DFT results

reaction Co(tmeda)Cl2* → Co(CH3N(CH2)CH2CH2N(CH3)CH3)Cl2* + H* on Si-terminated CoSi2(111), tmeda: tetramethylethylenediamine by harmonic transition-state theory on RPBE//rev-vdW-DF2 (remark: the barrier may be far too high, as the path may not begin at the reactant's lowest pose) → log10 of the forward rate coefficient in s⁻¹ at 200 °C 3.2, log10 of the forward rate coefficient in s⁻¹ at 300 °C 5.1, log10 of the forward rate coefficient in s⁻¹ at 400 °C 6.4
the reaction Si2H6* → 2 SiH3* on Rh(211) precovered with 1.7 hfac per nm², 1.78 nm² cell, hfac: hexafluoroacetylacetonate by harmonic transition-state theory on optB88-vdW//rev-vdW-DF2 (remark: the same calculation in rev-vdW-DF2 missed its lab check on clean surfaces' barriers; an adsorbed state may be short-lived; only a state on top of the layer, and a chemisorbed one may have been missed; it may split as it lands; the layer has a lower arrangement that the search missed; the layer rearranges into a higher form than its reference, and a lower one may exist; the search may have missed a lower arrangement of the layer; the path may rise further; only an estimate, as no saddle converged) → log10 of the forward rate coefficient in s⁻¹ at 200 °C 8.4, log10 of the forward rate coefficient in s⁻¹ at 300 °C 9.0, log10 of the forward rate coefficient in s⁻¹ at 400 °C 9.5
the reaction AlH3(N(CH3)3)* → AlH3* + N(CH3)3* on Al/Ir-terminated IrAl(110) precovered with 3.9 Al per nm², 1.02 nm² cell by harmonic transition-state theory on optB88-vdW//rev-vdW-DF2 (remark: the same calculation in rev-vdW-DF2 missed its lab check on clean surfaces' barriers; the surface itself rearranges; the barrier may be far too high, as the path may not begin at the reactant's lowest pose; only an estimate, as no saddle converged; may be too fast, as any rise to the separated fragments isn't counted) → log10 of the forward rate coefficient in s⁻¹ at 200 °C 6.1, log10 of the forward rate coefficient in s⁻¹ at 300 °C 7.6, log10 of the forward rate coefficient in s⁻¹ at 400 °C 8.6
cleavage reaction N2H4(a) → 2 NH2(a) on the N(CH3)2-covered Mo(321) facet (3.6 N(CH3)2 per square nanometre), 1.11 nm² surface supercell by harmonic transition-state theory on rev-vdW-DF2 (remark: this method missed its lab check on clean surfaces' barriers) → log10 of the forward rate coefficient in s⁻¹ at 200 °C 9.9, log10 of the forward rate coefficient in s⁻¹ at 300 °C 10.5, log10 of the forward rate coefficient in s⁻¹ at 400 °C 11.0, log10 kb (s⁻¹ per site, unit coverages) at 300 °C -17.4
the reaction CH3CH(CH3)OH* → CH3CH(CH3)O* + H* on Si/Ti-terminated C54-TiSi2(131) (axes a < b < c) by harmonic transition-state theory on RPBE//rev-vdW-DF2 → log10 of the forward rate coefficient in s⁻¹ at 200 °C 8.6, log10 of the forward rate coefficient in s⁻¹ at 300 °C 9.4, log10 of the forward rate coefficient in s⁻¹ at 400 °C 9.9, log10 kb (s⁻¹ per site, unit coverages) at 300 °C 3.3, log10 of the fraction of gas-phase collisions with the surface that lead to reaction at 300 °C -0.9
reaction Ir(cod)(Cp)* → Ir(cyclo[CCH2CH2CHCHCH2CH2CH])(Cp)* + H* on Ir(211) precovered with 7.7 CO per nm², 1.82 nm² cell, cod: 1,5-cyclooctadiene by harmonic transition-state theory on rev-vdW-DF2 (remark: this method missed its lab check on clean surfaces' barriers; may be too fast, as any rise to the separated fragments isn't counted) → log10 of the forward rate coefficient in s⁻¹ at 200 °C 6.6, log10 of the forward rate coefficient in s⁻¹ at 300 °C 7.7, log10 of the forward rate coefficient in s⁻¹ at 400 °C 8.5
AlH(CH3)2* → AlH(CH3)* + CH3* step on a mixed Al/Ni-terminated NiAl(110) slab carrying 3.2 co-adsorbed PF3 per nm², 0.94 nm² surface supercell by harmonic transition-state theory on r²SCAN+rVV10//rev-vdW-DF2 (remark: the same calculation in rev-vdW-DF2 missed its lab check on clean surfaces' barriers) → log10 of the forward rate coefficient in s⁻¹ at 200 °C 9.3, log10 of the forward rate coefficient in s⁻¹ at 300 °C 9.9, log10 of the forward rate coefficient in s⁻¹ at 400 °C 10.4, log10 kb (s⁻¹ per site, unit coverages) at 300 °C 7.4, log10 of the reactive sticking coefficient at 300 °C, neglecting site blocking by the layer 0.0
the reaction Sc(Me-amd)3* → Sc(CH3NC(CH3)NCH2)(Me-amd)2* + H* on Sc/Si-terminated ScSi(010) (axes c < a < b), Me-amd: N,N'-dimethylacetamidinate by harmonic transition-state theory on optB88-vdW//rev-vdW-DF2 (remark: the same calculation in rev-vdW-DF2 missed its lab check on barriers) → log10 of the forward rate coefficient in s⁻¹ at 200 °C 3.6, log10 of the forward rate coefficient in s⁻¹ at 300 °C 5.4, log10 of the forward rate coefficient in s⁻¹ at 400 °C 6.6, log10 kb (s⁻¹ per site, unit coverages) at 300 °C 3.5, log10 of the fraction of gas-phase collisions with the surface that lead to reaction at 300 °C 0.0